Calculated properties

formula  space group  theory  result
cesium guanidinate (CH₄CsN₃)  Pnma  r2SCAN+rVV10  rms displacement at 298 K (Cs, a) 0.155 Å; rms displacement at 298 K (Cs, b) 0.135 Å; rms displacement at 298 K (Cs, c) 0.153 Å; rms displacement at 298 K (C, a) 0.147 Å; rms displacement at 298 K (C, b) 0.119 Å; rms displacement at 298 K (C, c) 0.141 Å
huntite-type thulium aluminum borate  -  DFT-r2SCAN  rms displacement at 298 K (O, c) 0.079 Å; rms displacement at 298 K (O, perpendicular to c) 0.067 Å
Tl₃BSe₃  P2₁/m  r2SCAN+rVV10  rms displacement at 298 K (Se, a) 0.176 Å; rms displacement at 298 K (Se, b) 0.153 Å; rms displacement at 298 K (Se, c) 0.186 Å
Pd₅AgP  P4/mmm  DFT-r2SCAN  rms displacement at 298 K (Pd, c) 0.079 Å; rms displacement at 298 K (Pd, perpendicular to c) 0.085 Å; rms displacement at 298 K (Ag, c) 0.079 Å; rms displacement at 298 K (Ag, perpendicular to c) 0.084 Å; rms displacement at 298 K (P, c) 0.083 Å; rms displacement at 298 K (P, perpendicular to c) 0.076 Å
La₂Rh₃Si₅  Ibam  DFT-r2SCAN  rms displacement at 298 K (Si, a) 0.075 Å; rms displacement at 298 K (Si, b) 0.082 Å; rms displacement at 298 K (Si, c) 0.082 Å
ordered Ba₀.₅Sr₀.₅As₂  Pm  r2SCAN+rVV10  rms displacement at 298 K (Ba, a) 0.106 Å; rms displacement at 298 K (Ba, b) 0.091 Å; rms displacement at 298 K (Ba, c) 0.109 Å; rms displacement at 298 K (Sr, a) 0.104 Å; rms displacement at 298 K (Sr, b) 0.094 Å; rms displacement at 298 K (Sr, c) 0.110 Å
La₂MoO₆  P2₁/c  DFT-r2SCAN  rms displacement at 298 K (O, a) 0.101 Å; rms displacement at 298 K (O, b) 0.095 Å; rms displacement at 298 K (O, c) 0.101 Å
β-barium orthotitanate  -  DFT-r2SCAN  rms displacement at 298 K (O, a) 0.124 Å; rms displacement at 298 K (O, b) 0.115 Å; rms displacement at 298 K (O, c) 0.126 Å
cobalt digermanide (CoGe₂)  Cmce  DFT-r2SCAN  rms displacement at 298 K (Co, a) 0.067 Å; rms displacement at 298 K (Co, b) 0.071 Å; rms displacement at 298 K (Co, c) 0.071 Å; rms displacement at 298 K (Ge, a) 0.076 Å; rms displacement at 298 K (Ge, b) 0.071 Å; rms displacement at 298 K (Ge, c) 0.071 Å
Sr₂TaN₃  C2/c  DFT-r2SCAN  rms displacement at 298 K (N, a) 0.110 Å; rms displacement at 298 K (N, b) 0.098 Å; rms displacement at 298 K (N, c) 0.098 Å
perovskite LuGaO3  Pnma  DFT-r2SCAN  rms displacement at 298 K (Lu, a) 0.058 Å; rms displacement at 298 K (Lu, b) 0.069 Å; rms displacement at 298 K (Lu, c) 0.065 Å; rms displacement at 298 K (Ga, a) 0.060 Å; rms displacement at 298 K (Ga, b) 0.058 Å; rms displacement at 298 K (Ga, c) 0.060 Å
CdVO₃  Pnma  r2SCAN+U  rms displacement at 298 K (Cd, a) 0.099 Å; rms displacement at 298 K (Cd, b) 0.084 Å; rms displacement at 298 K (Cd, c) 0.095 Å; rms displacement at 298 K (V, a) 0.072 Å; rms displacement at 298 K (V, b) 0.066 Å; rms displacement at 298 K (V, c) 0.085 Å
La₂Rh₃Sn₅  Ibam  DFT-r2SCAN  rms displacement at 298 K (Sn, a) 0.087 Å; rms displacement at 298 K (Sn, b) 0.088 Å; rms displacement at 298 K (Sn, c) 0.087 Å
Mg₂VSbO₆  R3  DFT-r2SCAN  rms displacement at 298 K (O, c) 0.073 Å; rms displacement at 298 K (O, perpendicular to c) 0.068 Å
Nb₂₁S₈  I4/m  DFT-r2SCAN  rms displacement at 298 K (Nb, c) 0.066 Å; rms displacement at 298 K (Nb, perpendicular to c) 0.064 Å; rms displacement at 298 K (S, c) 0.066 Å; rms displacement at 298 K (S, perpendicular to c) 0.067 Å
Ag₂Sc₂ZrS₆  P-31m  DFT-r2SCAN  rms displacement at 298 K (Ag, c) 0.112 Å; rms displacement at 298 K (Ag, perpendicular to c) 0.211 Å; rms displacement at 298 K (Sc, c) 0.099 Å; rms displacement at 298 K (Sc, perpendicular to c) 0.089 Å; rms displacement at 298 K (Zr, c) 0.113 Å; rms displacement at 298 K (Zr, perpendicular to c) 0.087 Å